Compound & Space group & Theory & Polaron mass for holes [m0] \\
\hline
ordered SrTe$_{0.75}$Se$_{0.25}$ & P2/c & r2SCAN+rVV10 and r2SCAN & 0.83 \\
ordered Hf$_{0.5}$Ti$_{0.5}$S$_{2}$ & P2/m & r2SCAN+rVV10 and r2SCAN & 1.1 \\
BaHBr & P4/nmm & r2SCAN+rVV10 and r2SCAN & 2.7 \\
chalcopyrite cadmium silicon arsenide & - & DFT-r2SCAN & 0.22 \\
BaSr$_{2}$Te$_{3}$ & P$\bar{3}$m1 & r2SCAN+rVV10 and r2SCAN & 0.84 \\
CuGaTeS & I212121 & DFT-r2SCAN & 0.48 \\
CaZnO$_{2}$ & Pna2$_{1}$ & DFT-r2SCAN & 28 \\
BaSrCa$_{2}$Se$_{4}$ & P2/m & r2SCAN+rVV10 and r2SCAN & 0.95 \\
chalcopyrite zinc silicon arsenide & - & DFT-r2SCAN & 0.30 \\
Mg$_{3}$PdO$_{2}$(BO$_{3}$)$_{2}$ & C2/m & DFT-r2SCAN & 2.8 \\
W$_{2}$MoTe$_{4}$Se$_{2}$ & P3m1 & r2SCAN+rVV10 and r2SCAN & 0.77 \\
CaAlPO & Pmc21 & DFT-r2SCAN & 1.7 \\
Ag$_{3}$InGa$_{2}$Se$_{6}$ & I$\bar{4}$ & r2SCAN+rVV10 and r2SCAN & 0.41 \\
Er$_{2}$OS$_{2}$ & P2$_{1}$/c & DFT-r2SCAN & 1.6 \\
Ag2In2Te3Se & C2 & r2SCAN+rVV10 and r2SCAN & 0.29 \\
LaCuO$_{3}$ & Ama2 & DFT-r2SCAN & 16 \\
SrLa2Te4 & I-42d & r2SCAN+rVV10 and r2SCAN & 0.93 \\
Zn$_{2}$GeSiP$_{4}$ & I$\bar{4}$ & DFT-r2SCAN & 0.46 \\
Mg$_{2}$Sn$_{2}$As$_{3}$P & C2 & r2SCAN+rVV10 and r2SCAN & 0.41 \\
Ba4NiO6 & R-3c & r2SCAN+U & 3.2 \\
chalcopyrite silver gallium selenide & - & r2SCAN+rVV10 and r2SCAN & 0.40 \\
GaAlTeS & P3m1 & r2SCAN+rVV10 and r2SCAN & 0.54 \\
ZnTa2O6 & P42/mnm & DFT-r2SCAN & 4.4 \\
Ag2InGaS4 & I-4 & DFT-r2SCAN & 0.99 \\